rev-vdW-DF2 gives acetylacetonate release RuO(acac)* → RuO* + acac* on ruthenium (10-15) (acac: acetylacetonate) a Ru-O distance in the transition state (breaking bond) of 3.60 Å, a magnitude of the transition state's imaginary frequency (rigid slab) of 73 cm-1, a net Bader charge on the adsorbate in the transition state of -1.17 e and a zero-point correction to the forward barrier of -0.05 eV.